La on Zr's site in HfZrO4 in P-1 (an ordered alloy) was studied in DFT (r2SCAN), where its off-center distance of the La dopant, charge state +1 equals 0.16 Å.